Calculations on the elementary step SiH3OH* + * → SiH3* + OH* on Ru(0001) with optB88-vdW//rev-vdW-DF2 (remark: the same calculation in rev-vdW-DF2 missed its lab check; it probably has a faster way to split; only an estimate, as no saddle converged; a reactant or product has no intact minimum) yield an Ea,app (from the gas-phase reactant) of -1.53 eV.
With optB88-vdW//rev-vdW-DF2, we obtain for the reaction MoCp(CO)2(NO)* → MoCp(CO)(NO)* + CO* on Mo(110) precovered with 1.7 (Cp) per nm² (cell cross-section 1.75 nm^2) (remark: the same calculation in rev-vdW-DF2 missed its lab check on clean surfaces' barriers) an Ea,app (from the gas-phase reactant) of -5.69 eV.